W(110) (bare) versus the hydroxylated monoclinic ZrO2(-111) surface (4.5 bridging OH groups per nm²), initial uptake of tetrakis(dimethylamido)hafnium with no inhibitor, precursor at 10 Pa / transition-state theory on rev-vdW-DF2//r²SCAN+rVV10 (no better than guessing on published processes) (remark: this method missed its lab check on sticking probabilities; first steps on ideal surfaces, not a film's selectivity; this approach missed its lab check on selectivity; uptake on W(110) may be too high; uptake on ZrO2 may be too high) / lg of the substrate-to-substrate uptake rate ratio, W(110) divided by ZrO2, T = 150 °C 0.0 / lg of the substrate-to-substrate uptake rate ratio, W(110) divided by ZrO2, T = 250 °C 0.0 / lg of the substrate-to-substrate uptake rate ratio, W(110) divided by ZrO2, T = 350 °C 0.0